First-principles data

When TaCo2Al5 intermetallic in I4/mmm, #139 is calculated with AM05, the average DOS within approximately ±0.2 eV of the Fermi level is 0.224 states/eV per atom. We ran SCAN on Hg8Ag intermetallic in I4/mmm, #139 and found that its average DOS within approximately ±0.2 eV of the Fermi level is 0.287 states/eV per atom. We ran DFT (PBEsol) on ZrTi2V6 intermetallic in C2/m, #12 and found that its average DOS within approximately ±0.2 eV of the Fermi level is 1.583 states/eV per atom, its G_Hill is 28.92 GPa, its isotropic Young's modulus in the Voigt–Reuss–Hill (VRH) scheme is 81.38 GPa, its VRH Poisson's ratio is 0.407, its longitudinal wave speed cL in a polycrystal is 5.454 km s⁻¹ and its polycrystalline transverse sound velocity is 2.158 km s⁻¹. We ran BLYP on Hf5Os4Co intermetallic in P4/mmm, #123 and found that its average DOS within approximately ±0.2 eV of the Fermi level is 0.417 states/eV per atom. We ran vdW-DF3-opt1 on the lanthanum ruthenium lead silicide LaRuPbSi in P21/m, #11 and found that its average DOS within approximately ±0.2 eV of the Fermi level is 0.429 states/eV per atom. When Ca4RhGa3 intermetallic in Pmm2, #25 is calculated with DFT (PBEsol), the average DOS within approximately ±0.2 eV of the Fermi level is 0.563 states/eV per atom. We ran DFT (PBEsol) on Mo2WNi3AlGe2 in Pm, #6 and found that its average DOS within approximately ±0.2 eV of the Fermi level is 0.892 states/eV per atom. We ran r2SCAN meta-GGA on the hafnium ruthenium germanide HfRu4Ge3 in Pmmm, #47 and found that its average DOS within approximately ±0.2 eV of the Fermi level is 0.188 states/eV per atom. We ran DFT (PBEsol) on Ru9Pt intermetallic in P-6m2, #187 (at 5 gigapascals) and found that its average DOS within approximately ±0.2 eV of the Fermi level is 0.835 states/eV per atom. When Au3Mg intermetallic in I4/mmm, #139 (uniaxial strain ε = +2% along [001]) is calculated with OFR2, the average DOS within approximately ±0.2 eV of the Fermi level is 0.300 states/eV per atom, the average electron speed at the Fermi level is 11.15 10⁵ m/s, the strain-induced change in total energy is 1.287 meV per atom and the axial stress under uniaxial loading (tensile positive) is 1.215 GPa. When the barium ruthenium nitride BaRuN3 in Cmcm, #63 (in the CaRuN3 lattice) is calculated with DFT (PBEsol), the average DOS within approximately ±0.2 eV of the Fermi level is 0.336 states/eV per atom. We ran optPBE-vdW on Ni2Cu7 in Immm (on the lattice of Ag2Cu7) and found that its average DOS within approximately ±0.2 eV of the Fermi level is 0.713 states/eV per atom, its DOS spin polarization near EF is -39.28 % and its highest spin magnetic moment among all atomic sites is 0.329 μ_B. We ran vdW-DF2 on TaSiC2 in P-4m2, #115 (in the TiSiC2 lattice) and found that its average DOS within approximately ±0.2 eV of the Fermi level is 0.591 states/eV per atom and its average electron speed at the Fermi level is 3.731 10⁵ m/s. When Ba2PdNiSb2 in P-6m2 (+1.2% biaxial strain in the (0001) plane) is calculated with HSE06 hybrid DFT (remark: doubtful: the cells may be in different spin or electronic states, so their differences needn't come from the stated change), the average DOS within approximately ±0.2 eV of the Fermi level is 0.563 states/eV per atom, the DOS spin polarization near EF is -40.22 %, the highest spin magnetic moment among all atomic sites is 0.250 μ_B, the strain-induced change in total energy is 3.201 meV per atom and the average in-plane normal stress (+ tensile, − compressive) is 1.582 GPa. When the titanium selenide Ti2Se3 in R-3m, #166 is calculated with DFT-LDA, the average DOS within approximately ±0.2 eV of the Fermi level is 0.932 states/eV per atom. We ran r2SCAN meta-GGA on CoAg2 intermetallic in I4/mmm, #139 and found that its average DOS within approximately ±0.2 eV of the Fermi level is 0.653 states/eV per atom, its average electron speed at the Fermi level is 4.247 10⁵ m/s, its DOS spin polarization near EF is -65.96 % and its highest spin magnetic moment among all atomic sites is 2.007 μ_B. When RuRhCo2Al4 intermetallic in I4/mmm, #139 (+1.5% biaxial strain parallel to (001)) is calculated with optB88-vdW, the average DOS within approximately ±0.2 eV of the Fermi level is 0.303 states/eV per atom. We ran DFT (PBEsol) on Fe2Co5Ni3 intermetallic in P3m1, #156 and found that its average DOS within approximately ±0.2 eV of the Fermi level is 1.053 states/eV per atom, its DOS spin polarization near EF is -54.40 % and its highest spin magnetic moment among all atomic sites is 2.248 μ_B. When NbPtPb intermetallic in P-62m, #189 is calculated with optPBE-vdW, the average DOS within approximately ±0.2 eV of the Fermi level is 1.063 states/eV per atom. We ran v2-sregTM on Zr2Ta2NbFe in C2/m (remark: doubtful: the average over energy may be far from the value at the Fermi level itself, and can even change the other way) and found that its average DOS within approximately ±0.2 eV of the Fermi level is 0.860 states/eV per atom. We ran N12 on Al5NAs2Sb2 in R3m and found that its average DOS within approximately ±0.2 eV of the Fermi level is 0.140 states/eV per atom. We ran DFT (PBEsol) on TaRu2Al6 in Fmmm and found that its average DOS within approximately ±0.2 eV of the Fermi level is 0.839 states/eV per atom. When the lanthanum lutetium ruthenium oxide LaLuRu2O6 in R3, #146 is calculated with DFT (PBEsol), the average DOS within approximately ±0.2 eV of the Fermi level is 0.562 states/eV per atom, the DOS spin polarization near EF is -70.48 % and the highest spin magnetic moment among all atomic sites is 0.819 μ_B. We ran SG4 on YNiSn2 intermetallic in Cmcm, #63 and found that its average DOS within approximately ±0.2 eV of the Fermi level is 0.421 states/eV per atom.